Simulation summary

With r2SCAN+rVV10, we obtain for CrAgTl2S4 (space group C2/c, #15) a nearest neighbours (Cr–S) of 2.14 Å, a nearest neighbours (Ag–S) of 2.53 Å and a nearest neighbours (Tl–S) of 3.03 Å.

With DFT-r2SCAN, we obtain for Zn9Pt4Ba (space group I4/mcm, #140) a nearest neighbours (Pt–Zn) of 2.55 Å, a nearest neighbours (Zn–Zn) of 2.57 Å and a nearest neighbours (Ba–Zn) of 3.53 Å.

With DFT-r2SCAN, we obtain for Co6BaS8 (space group R-3, #148) a nearest neighbours (Co–S) of 2.17 Å and a nearest neighbours (Ba–S) of 2.99 Å.

Calculations on NpBeCsTe3 (space group P21/m, #11) with r2SCAN+rVV10 yield a nearest neighbours (Be–Te) of 2.42 Å, a nearest neighbours (Np–Te) of 3.13 Å and a nearest neighbours (Cs–Te) of 3.78 Å.

Calculations on Mn2Ni (space group I41/amd) with DFT-r2SCAN yield a nearest neighbours (Mn–Mn) of 2.52 Å and a nearest neighbours (Mn–Ni) of 2.57 Å.

With DFT-r2SCAN, we obtain for GdNa9Ge4S12 (space group C2, #5) a nearest neighbours (Ge–S) of 2.19 Å, a nearest neighbours (Na–S) of 2.78 Å and a nearest neighbours (Gd–S) of 2.79 Å.

With r2SCAN+U, we obtain for Li2NiCl4 (space group Cmmm) a nearest neighbours (Ni–Cl) of 2.42 Å and a nearest neighbours (Li–Cl) of 2.54 Å.

With DFT-r2SCAN, we obtain for LiV2O6H (space group C2/c) a nearest neighbours (O–H) of 1.20 Å, a nearest neighbours (V–O) of 1.62 Å and a nearest neighbours (Li–O) of 1.95 Å.

With DFT-r2SCAN, we obtain for Cu4PdCa (space group F-43m, #216) a nearest neighbours (Cu–Cu) of 2.46 Å, a nearest neighbours (Ca–Cu) of 2.91 Å and a nearest neighbours (Pd–Cu) of 2.91 Å.

With DFT-r2SCAN, we obtain for SrNiIn (space group C2/m) a nearest neighbours (Ni–Ni) of 2.48 Å, a nearest neighbours (Ni–In) of 2.58 Å and a nearest neighbours (Sr–Ni) of 2.90 Å.

With DFT-r2SCAN, we obtain for InNi2Sr (space group R3m, #160) a nearest neighbours (Ni–Ni) of 2.37 Å, a nearest neighbours (Ni–In) of 2.67 Å and a nearest neighbours (Sr–Ni) of 3.20 Å.

Calculations on Ni6GeS2 (space group I4mm) with DFT-r2SCAN yield a nearest neighbours (Ni–S) of 2.12 Å and a nearest neighbours (Ni–Ge) of 2.49 Å.